Simulation summary

At the PBEsol+D3(BJ) level, a CuPt-ordered In0.5Al0.5P(11-20) slab (film thickness 8.1 Å) shows a surface energy of 1.1 J/m2.

According to DFT (PBE), an alpha-tin monosulfide(1 1 0) slab (No. 62) (film thickness 3.8 Å) has a surface energy of 0.2 J/m2.

At the DFT (PBE) level, the (010) surface of MnNiP (Pnma) (3.4 Å film) shows a surface energy of 1.6 J/m2.

According to DFT (PBE), the (10-10) surface of InSn (P63/mmc) (8.0 Å film) has a surface energy of 0.3 J/m2.

At the DFT (PBEsol) level, a nickel monosilicide(1 1 0) slab (No. 59) (film thickness 11.0 Å) shows a surface energy of 1.1 J/m2.

At the MACE-MPA-0 (machine-learned potential) level, a TaP4(0 0 1) slab (No. 15) (film thickness 8.3 Å) shows a surface energy of 1.0 J/m2.

According to DFT (r2SCAN), an In5N2As3(11-20) slab (No. 160) (film thickness 4.0 Å) (remark: doubtful: it includes the strain energy of another functional's geometry) has a surface energy of 0.3 J/m2.

According to DFT (LDA), a SrAg2AlSb(1 0 0) slab (No. 107) (film thickness 6.7 Å) has a surface energy of 1.0 J/m2.

At the DFT (r2SCAN) level, a LuAl3(0001) slab (No. 194) (film thickness 9.2 Å) shows a surface energy of 1.4 J/m2.

According to r2SCAN+D3(BJ), the (0001) surface of hcp La (P63/mmc) (15.2 Å film) (remark: doubtful: it includes the strain energy of another functional's geometry) has a surface energy of 0.9 J/m2.

At the DFT (LDA) level, an AgCuSn(0 0 1) slab (No. 139) (film thickness 18.9 Å) (remark: doubtful: it includes the strain energy of another functional's geometry) shows a surface energy of 0.7 J/m2.

At the DFT (PBEsol) level, an Au2SnTe3(1 0 0) slab (No. 44) (film thickness 9.1 Å) shows a surface energy of 0.3 J/m2.

According to PET-OMat-S (machine-learned potential), the (100) surface of CsCuCl2Br (Cmcm) (7.2 Å film) has a surface energy of 0.1 J/m2.

According to WC, a TiNbSi2(0 1 0) slab (No. 65) (film thickness 9.0 Å) (remark: doubtful: it includes the strain energy of another functional's geometry) has a surface energy of 1.5 J/m2.

At the PBE+D4 level, a zinc-blende cadmium selenide(1 1 0) slab (No. 216) (film thickness 4.3 Å) shows a surface energy of 0.4 J/m2.

At the PET-OMat-S (machine-learned potential) level, a VTaNbC3(0 1 0) slab (No. 44) (film thickness 8.7 Å) shows a surface energy of 1.1 J/m2.